Computed values

1. AlGaAg6F12 (space group R-3m): DFT (PBEsol) formation energy -1.69 eV per atom
2. AuK2F5 (space group Cmcm): revPBE+D3(BJ) (remark: doubtful: it includes the strain energy of another functional's geometry) formation energy -1.87 eV per atom
3. ordered Sn0.1875Si0.3125Ge0.5 (space group Cm), Cm site ordering, fraction of unlike pairs = 46%: DFT (PBE) formation energy 0.08 eV per atom
4. NbWSe2Te2 (space group P3m1): DFT (PBE) (remark: doubtful: it includes the strain energy of another functional's geometry) formation energy -0.46 eV per atom
5. rhenium ditelluride (space group P-3m1): SevenNet-0 (machine-learned potential) (remark: doubtful: it includes the strain energy of another functional's geometry) formation energy 0.00 eV per atom
6. Ga4ScYN6 (space group Cm): rev-vdW-DF2 (remark: doubtful: it includes the strain energy of another functional's geometry) formation energy -0.91 eV per atom
7. HVO2 (space group Cmcm): DFT (PBEsol) formation energy -1.85 eV per atom
8. Al3InZn2O8 (space group Cm): MACE-MPA-0+D3(BJ) (machine-learned potential) formation energy -2.46 eV per atom
9. CdAl2SnO6 (space group P-3m1): PBEsol+D3(BJ) (remark: doubtful: it includes the strain energy of another functional's geometry) formation energy -2.09 eV per atom
10. ordered KBr0.5I0.5 (space group P4/mmm): DFT (PBEsol) formation energy -1.72 eV per atom
11. Al5BN6 (space group P3m1): MACE-MPA-0 (machine-learned potential) formation energy -1.24 eV per atom
12. CoMn2Li6O6 (space group C2/c): PBE+U formation energy -1.91 eV per atom